First-principles data

Within r2SCAN+rVV10 with HSE06 band edges, HoN (100) (Fm-3m) deposited on BaSnO₃ (110) (Pm-3m) (remark: 4f levels left out) is found to have a valence band offset of HoN with respect to BaSnO₃ of 2.60 eV and a conduction band offset of HoN with respect to BaSnO₃ of 0.841 eV. Within r2SCAN+rVV10 with HSE06 band edges, Fd-3m MgAl2O4(111) on R-3m Sr3V2O8(0001) is found to have a valence band offset of MgAl₂O₄ with respect to Sr₃V₂O₈ of 1.12 eV and a conduction band offset of MgAl₂O₄ with respect to Sr₃V₂O₈ of 3.16 eV. Within r2SCAN+rVV10 with HSE06 band edges, ZnTe (110) (F-43m) deposited on CaSe (100) (Fm-3m) is found to have a valence band offset of ZnTe with respect to CaSe of 0.600 eV and a conduction band offset of ZnTe with respect to CaSe of -0.213 eV. P3121 GeO2(10-10) on P21 HfZrO4(10-2) [ferroelectric hafnia (210)] was studied in r2SCAN+rVV10 with HSE06 band edges, where its valence band offset of GeO₂ with respect to HfZrO₄ equals -0.719 eV and its conduction band offset of GeO₂ with respect to HfZrO₄ equals -1.01 eV.